DFT results

compound, space group, method, result, experimental value
BaMgPF, P4/nmm, r2SCAN, ρ_calc 3.97 g/cm3; energy above the lowest-energy combination of other phases -31 meV/atom; energy of cohesion 4.31 eV per atom, -
BiZr31O64, I-4m2, r2SCAN, ρ_calc 6.17 g/cm3; energy above the lowest-energy combination of other phases 34 meV/atom; energy of cohesion 7.38 eV per atom, -
LiLa2CuO2Se2, P-4m2, r2SCAN, ρ_calc 6.06 g/cm3; energy above the lowest-energy combination of other phases -8 meV/atom; energy of cohesion 5.47 eV per atom, -
copper(I) perrhenate, Fd-3m, r2SCAN+U+rVV10, ρ_calc 6.47 g/cm3; energy above the lowest-energy combination of other phases 54 meV/atom, CuReO4 (phase not stated): density = 5.7 g/cm³
LiBaTeI, P-3m1, r2SCAN+rVV10, ρ_calc 4.30 g/cm3; energy above the lowest-energy combination of other phases 59 meV/atom; energy of cohesion 3.63 eV per atom, -
Ni6Cu3InGa2, P-3m1, r2SCAN, ρ_calc 9.24 g/cm3; energy above the lowest-energy combination of other phases 68 meV/atom; energy of cohesion 4.12 eV per atom; D(E_F) 0.53 per eV per atom, -
VCoPo, F-43m, r2SCAN, ρ_calc 9.26 g/cm3; energy above the lowest-energy combination of other phases 462 meV/atom; energy of cohesion 3.60 eV per atom; D(E_F) 0.87 per eV per atom, -
CoCu2Ga7, P4/mnc, r2SCAN, ρ_calc 7.67 g/cm3; energy above the lowest-energy combination of other phases 54 meV/atom; energy of cohesion 3.31 eV per atom; D(E_F) 0.27 per eV per atom, -
Ba7Sc6Al2O19, P6_3/mmc, r2SCAN, ρ_calc 5.13 g/cm3; energy above the lowest-energy combination of other phases -14 meV/atom; energy of cohesion 6.37 eV per atom, -
MgPd2Cu, P4/mmm, r2SCAN, ρ_calc 8.80 g/cm3; energy above the lowest-energy combination of other phases 7 meV/atom; energy of cohesion 3.92 eV per atom; D(E_F) 0.23 per eV per atom, -
CaTe2O2F10, P-1, r2SCAN+rVV10, ρ_calc 4.00 g/cm3; energy above the lowest-energy combination of other phases 67 meV/atom; energy of cohesion 3.81 eV per atom, -
Rb2AgTbCl6, Fm-3m, r2SCAN+rVV10, ρ_calc 3.65 g/cm3; energy above the lowest-energy combination of other phases 33 meV/atom, -
BaRu2Ga8, Pbam, r2SCAN, ρ_calc 7.46 g/cm3; energy of cohesion 3.81 eV per atom; D(E_F) 0.32 per eV per atom, -
BaMg2Sb2, P-3m1, r2SCAN+rVV10, ρ_calc 4.44 g/cm3; energy above the lowest-energy combination of other phases -112 meV/atom; energy of cohesion 3.24 eV per atom, "density = 4.47 g/cm³ (Al2CaSi2 type, X-ray density)"
Sr2Bi2O5, P-3, r2SCAN+rVV10, ρ_calc 6.07 g/cm3; energy above the lowest-energy combination of other phases 118 meV/atom; energy of cohesion 4.64 eV per atom, Sr2Bi2O5 (phase not stated): density = 6.628 g/cm³ (from XRD lattice parameters)
ordered Hf0.25Ti0.75Ir, I4/mmm, r2SCAN, ρ_calc 14.61 g/cm3; energy above the lowest-energy combination of other phases 73 meV/atom; energy of cohesion 7.03 eV per atom; D(E_F) 0.92 per eV per atom, -